Computed values

At the r2SCAN level, Ti at the Σ7 (321)[-111] symmetric tilt grain boundary in fcc Rh (one solute atom per 0.81 nm²) (remark: this method missed its lab check) shows an E$_{seg}$ at the most favorable segregation site, relative to a substitutional site in bulk Rh (negative if bound) of -0.02 eV.